Calculated properties

Compound & Space group & System & Functional & Remark & Result \\
\hline
Pt$_5$Mn$_3$ & P2/m & +0.5% (001) biaxial strain & PET-OMat-S (machine-learned potential) & - & strain energy per atom 0.621 meV per atom; average in-plane normal stress (+ tensile, − compressive) 1.393 GPa \\
X2-Y$_2$SiO$_5$ & C2/c & -2% (001) biaxial strain & r2SCAN meta-GGA & - & strain energy per atom 8.318 meV per atom; average in-plane normal stress (+ tensile, − compressive) -4.728 GPa \\
BiLuSr$_2$O$_6$ & C2/m & -0.8% (010) biaxial strain & PET-OMat-S (machine-learned potential) & - & strain energy per atom 1.547 meV per atom; average in-plane normal stress (+ tensile, − compressive) -2.114 GPa \\
In$_3$CuAg$_{12}$ & P4/mmm & -1.2% [110] uniaxial strain & DFT (PBEsol) & doubtful & strain energy per atom 0.872 meV per atom \\
Al$_4$Fe$_5$Cr & P4/mmm & +0.75% [001] uniaxial strain & MACE-MPA-0 (machine-learned potential) & - & strain energy per atom 0.262 meV per atom; stress along the uniaxial loading direction (positive for tension) 0.934 GPa \\
ordered Si$_{2.5}$Sn$_{1.5}$C & Cm & +1% [010] uniaxial strain & SevenNet-0 (machine-learned potential) & - & strain energy per atom 0.529 meV per atom; stress along the uniaxial loading direction (positive for tension) 0.835 GPa \\
perovskite BiSrO$_3$ & - & +2.25% [100]/[010] shear strain & PET-OMat-S (machine-learned potential) & - & strain energy per atom 1.499 meV per atom; σ$_{shear}$ 1.350 GPa \\
S & P21/c & -2.4% biaxial strain in the (100) plane & r2SCAN+D3(BJ) & - & strain energy per atom 1.980 meV per atom; average in-plane normal stress (+ tensile, − compressive) -0.478 GPa \\
Cu$_{11}$Co & C2/m & +4.5% (010) biaxial strain & MEAM (force field) & - & strain energy per atom 35.02 meV per atom; average in-plane normal stress (+ tensile, − compressive) 10.01 GPa \\
Al$_3$Ga$_2$InAs$_6$ & P3m1 & -1.6% [11-20] uniaxial strain & MACE-MPA-0+D3(BJ) (machine-learned potential) & - & strain energy per atom 1.666 meV per atom; stress along the uniaxial loading direction (positive for tension) -1.407 GPa \\
Ni$_3$W & P6$_3$/mmc & (11-20) plane strained biaxially by +3.6%, remaining dimensions unchanged & MEAM (force field) & - & strain energy per atom 57.36 meV per atom; average in-plane normal stress (+ tensile, − compressive) 19.80 GPa \\
In$_2$Pt$_3$ & P6$_3$/mmc & +1.8% [0001]/[11-20] shear strain & SevenNet-l3i5 (machine-learned potential) & - & strain energy per atom 0.523 meV per atom; σ$_{shear}$ 0.482 GPa \\
β-PbO & - & [001] axis strained by +1.6%, remaining dimensions unchanged & rev-vdW-DF2 & - & strain energy per atom 1.222 meV per atom; stress along the uniaxial loading direction (positive for tension) 1.532 GPa \\
B20 PtAl & P213 & -0.8% uniaxial strain along [001] & MEAM (force field) & - & strain energy per atom 0.823 meV per atom; stress along the uniaxial loading direction (positive for tension) -2.307 GPa \\
LiH$_4$PCO$_3$ & P2$_1$/c & -2.4% [010] uniaxial strain & r2SCAN+D3(BJ) & - & strain energy per atom 0.606 meV per atom; stress along the uniaxial loading direction (positive for tension) -0.802 GPa \\
InGa7Te2Se6 & P3m1 & +1.6% biaxial strain in the (0001) plane & rev-vdW-DF2 & - & strain energy per atom 3.633 meV per atom; average in-plane normal stress (+ tensile, − compressive) 1.365 GPa \\